Computed values

Calculations on monoclinic Al4PAsBiSb (Pm) with DFT-r2SCAN yield an atomic volume of 25.9 Å^3/atom.
Calculations on a neutral Vac_Ni center (site 3 of 3) in tetragonal Ni3Zn (I4/mmm) (32-atom supercell, Ni-rich conditions) with BEEF-vdW (remark: doubtful: it includes the strain energy of another functional's geometry) yield a formation enthalpy of 1.08 eV.
Calculations on a neutral Vac_Si center (site 1 of 13) in rhombohedral Sn3Si13 (R3m) (48-atom supercell, Si-rich conditions) with DFT-PBEsol (remark: doubtful: it relaxed to a cell whose proportions differ from the given one's by over 8%) yield a formation enthalpy of 0.97 eV.
With DFT-r2SCAN, we obtain for a (110) slab of monoclinic Fe4ZnGa (C2/m) (slab thickness = 14.0 Å) a net magnetization of 1.74 μB per atom.